Computed values

HSE06 on r2SCAN geometries predicts that Li interstitial at the Si-core 90° basal Shockley partial dislocation in hexagonal SiC (silicon carbide) in P6_3mc (4H polytype, Burgers vector 1/3⟨1-100⟩, line along ⟨11-20⟩, glide plane (0001), core structure: glide set, with the single-period reconstruction, one defect per 12.3 Å of line) (remark: the same calculation in r2SCAN missed its lab check in Si; the clean core has a lower form, which was corrected for) has a binding energy to the dislocation (positive if they attract, Fermi level 0.76 eV above the valence band) of 0.33 eV and a binding energy to the dislocation (positive if they attract, Fermi level 2.61 eV above the valence band) of 0.48 eV.